Simulation summary

We ran r2SCAN on HSE06 geometries on lithium incorporated on the gallium sublattice adjacent to beryllium incorporated on the gallium sublattice in monoclinic Ga$_{2}$O$_{3}$ (charge 0, spin 1/2, on the Ga site with 4 O at a mean 1.84 Å and the Ga site with 4 O at a mean 1.84 Å, about C1 symmetry, nucleus: Ga with 4 O at 1.82 to 1.87 Å, 1.87 Å from the atom with the most spin) (remark: the isotropic part lacks core polarization; in a test radical the isotropic part was over 25% off the all-electron value) and found that its gallium-69 contact hyperfine constant is -76.6 MHz and its b(⁶⁹Ga) (axial hf term, A∥ = a + 2b) is 1.25 MHz.

When beryllium incorporated on the gallium sublattice adjacent to aluminum incorporated on the gallium sublattice in GaN (charge 0, spin 1/2, about Cs symmetry, nucleus: Ga with 4 N at 1.94 to 1.95 Å, 4.36 Å from the atom with the most spin, mean of 2 alike) is calculated with r2SCAN on HSE06 geometries (remark: the isotropic part lacks core polarization; in a test radical the isotropic part was over 25% off the all-electron value), the gallium-69 contact hyperfine constant is -8.24 MHz and the b(⁶⁹Ga) (axial hf term, A∥ = a + 2b) is 0.84 MHz.